Calculated properties

Formula	Symmetry	System	Theory	Remark	Result
LaZn₂	P6/mmm	applied [11̄00]–[0001] shear of +0.75%	PBE+D3(BJ)	-	density of states within about 0.2 eV of the Fermi level 0.829 states/eV per atom; mean Fermi velocity 4.009 10⁵ m/s
TaRuCN	P4/mmm	fixed TaNbCN cell	DFT (r2SCAN)	-	density of states within about 0.2 eV of the Fermi level 0.693 states/eV per atom; mean Fermi velocity 3.648 10⁵ m/s
MgFeO3	R-3	+4.5% biaxial strain in the (0001) plane	BLYP	-	density of states within about 0.2 eV of the Fermi level 0.603 states/eV per atom; spin polarisation near the Fermi level -100 %; largest spin moment on one atom 1.645 μB
HfNb₂N₃	P3̄m1	-	DFT (r2SCAN)	-	density of states within about 0.2 eV of the Fermi level 0.408 states/eV per atom
LaNbS4	Cm	at 0.5 GPa	PBE+D3(BJ)	doubtful	density of states within about 0.2 eV of the Fermi level 0.324 states/eV per atom
TiSi₂C₃	P3m1	-	DFT (PBEsol)	-	density of states within about 0.2 eV of the Fermi level 0.343 states/eV per atom
ScSn₃As₄	Pm3̄m	-	WC	-	density of states within about 0.2 eV of the Fermi level 0.262 states/eV per atom
Ta6GeSi	Pm-3	+2% biaxial strain in the (001) plane, other dimensions held	DFT (PBEsol)	-	density of states within about 0.2 eV of the Fermi level 1.056 states/eV per atom; energy relative to the unstrained cell 18.83 meV/atom; mean in-plane stress, positive in tension 8.809 GPa
Zr₄Al₂CN	P3̄m1	-	revPBE	-	density of states within about 0.2 eV of the Fermi level 0.364 states/eV per atom
ordered Nb₀.₅Ta₀.₅C	R3̄m	-	DFT (PBE)	-	density of states within about 0.2 eV of the Fermi level 0.345 states/eV per atom; mean Fermi velocity 7.355 10⁵ m/s
C54-titanium disilicide	-	under an applied pressure of 8 GPa	DFT (PBE)	-	density of states within about 0.2 eV of the Fermi level 0.351 states/eV per atom
CdCoTe₂	R3m	-	optB88-vdW	not the ground state	density of states within about 0.2 eV of the Fermi level 0.721 states/eV per atom; mean Fermi velocity 2.909 10⁵ m/s; spin polarisation near the Fermi level -21.47 %; largest spin moment on one atom 1.614 μB